## anatase TiO2, substitutional Fe impurity at the Ti site, net spin moment: 4 μB for charge +2, 3 μB for charge +1
r²SCAN results
remark: the same atoms are lower as another defect; the spin is unsure; such values missed their lab check
energy of the effective phonon mode at charge +2, 1D configuration coordinate for the +2/+1 transition: 32 meV
lattice relaxation energy in charge state +1, starting from the relaxed structure of charge state +2: 0.90 eV
Huang–Rhys S of the final charge state +1 after a vertical transition at the geometry of charge state +2: 17
energy of the effective phonon mode at charge +1, 1D configuration coordinate for the +2/+1 transition: 44 meV
PL band width W(0 K) for electron capture by the +2 state: 0.55 eV

## Ga1 In1 O4 Zn1 (P2/m), vacancy-Zn pair (V_Ga–Zn_Ga), cation-ordered structure, total magnetic moment 3 μB for q = +1 and 2 μB for q = 0, metastable configuration at q = +1
r²SCAN results
remark: the same atoms are lower as another defect; one charge would lose its carrier to a band; one vibration describes it poorly; such values missed their lab check
energy of the effective phonon mode at charge +1, 1D configuration coordinate for the +1/0 transition: 11 meV
Huang–Rhys S of the final charge state 0 after a vertical transition at the geometry of charge state +1: 13
energy of the effective phonon mode at charge 0, 1D configuration coordinate for the +1/0 transition: 14 meV
PL band width W(0 K) for electron capture by the +1 state: 0.32 eV

## cubic Sc2O3 (Ia-3), substitutional Al impurity at the Sc site, Sc site type: 6 × O at mean 2.12 Å, spin polarization 1 μB at q = +1 and 0 μB at q = 0, metastable minimum used for q = 0
HISS results
remark: such values missed their lab check
energy of the effective phonon mode at charge +1, 1D configuration coordinate for the +1/0 transition: 42 meV
lattice relaxation energy in charge state 0, starting from the relaxed structure of charge state +1: 1.55 eV
Huang–Rhys S of the final charge state 0 after a vertical transition at the geometry of charge state +1: 35
energy of the effective phonon mode at charge 0, 1D configuration coordinate for the +1/0 transition: 40 meV
PL band width W(0 K) for electron capture by the +1 state: 0.60 eV

## hafnon (HfSiO4), substitutional Sn impurity at the Hf site, net spin moment: 1 μB for charge +1, 0 μB for charge 0
HSE results
remark: such values missed their lab check
energy of the effective phonon mode at charge +1, 1D configuration coordinate for the +1/0 transition: 28 meV
lattice relaxation energy in charge state 0, starting from the relaxed structure of charge state +1: 1.62 eV
Huang–Rhys S of the final charge state 0 after a vertical transition at the geometry of charge state +1: 43
energy of the effective phonon mode at charge 0, 1D configuration coordinate for the +1/0 transition: 33 meV
PL band width W(0 K) for electron capture by the +1 state: 0.64 eV

## ferroelectric orthorhombic HfO2, substitutional Al impurity at the Hf site, net spin moment: 2 μB for charge +1, 1 μB for charge 0
r²SCAN results
remark: the same atoms are lower as another defect; one charge would lose its carrier to a band; such values missed their lab check
energy of the effective phonon mode at charge +1, 1D configuration coordinate for the +1/0 transition: 21 meV
lattice relaxation energy in charge state 0, starting from the relaxed structure of charge state +1: 0.96 eV
Huang–Rhys S of the final charge state 0 after a vertical transition at the geometry of charge state +1: 25
energy of the effective phonon mode at charge 0, 1D configuration coordinate for the +1/0 transition: 31 meV
PL band width W(0 K) for electron capture by the +1 state: 0.53 eV

## α-quartz SiO2 (P3221), Ga on Si's site next to Zr on Si's site, net spin 2 μB at charge +1 and 1 μB at charge 0, in a metastable form at charge 0
r²SCAN results
remark: it has rearranged away from the named sites; the same atoms are lower as another defect; one vibration describes it poorly; one charge would lose its carrier to a band; such values missed their lab check
energy of the effective phonon mode at charge +1, 1D configuration coordinate for the +1/0 transition: 30 meV
Huang–Rhys S of the final charge state 0 after a vertical transition at the geometry of charge state +1: 73
energy of the effective phonon mode at charge 0, 1D configuration coordinate for the +1/0 transition: 34 meV
PL band width W(0 K) for electron capture by the +1 state: 0.49 eV

## α-GaN, Si-Ca pair (Si_Ga–Ca_Ga), net spin moment: 1 μB for charge +1, 0 μB for charge 0
r²SCAN results
remark: one charge would lose its carrier to a band; such values missed their lab check
energy of the effective phonon mode at charge +1, 1D configuration coordinate for the +1/0 transition: 20 meV
lattice relaxation energy in charge state 0, starting from the relaxed structure of charge state +1: 0.25 eV
Huang–Rhys S of the final charge state 0 after a vertical transition at the geometry of charge state +1: 4.9
energy of the effective phonon mode at charge 0, 1D configuration coordinate for the +1/0 transition: 32 meV
PL band width W(0 K) for electron capture by the +1 state: 0.32 eV

## zinc-blende GaAs, substitutional Cl impurity at the As site, net spin moment: 1 μB for charge +1, 0 μB for charge 0
DD-r2SCAN results
remark: one charge is never the lowest (negative U); one vibration describes it poorly; such values missed their lab check
energy of the effective phonon mode at charge +1, 1D configuration coordinate for the +1/0 transition: 11 meV
Huang–Rhys S of the final charge state 0 after a vertical transition at the geometry of charge state +1: 40
energy of the effective phonon mode at charge 0, 1D configuration coordinate for the +1/0 transition: 16 meV

## wurtzite AlN (P63mc), C on Al's site, net spin 1 μB at charge +2 and 0 μB at charge +1
DD-r2SCAN results
remark: one vibration describes it poorly; such values missed their lab check
energy of the effective phonon mode at charge +2, 1D configuration coordinate for the +2/+1 transition: 53 meV
Huang–Rhys S of the final charge state +1 after a vertical transition at the geometry of charge state +2: 17
energy of the effective phonon mode at charge +1, 1D configuration coordinate for the +2/+1 transition: 76 meV
PL band width W(0 K) for electron capture by the +2 state: 0.41 eV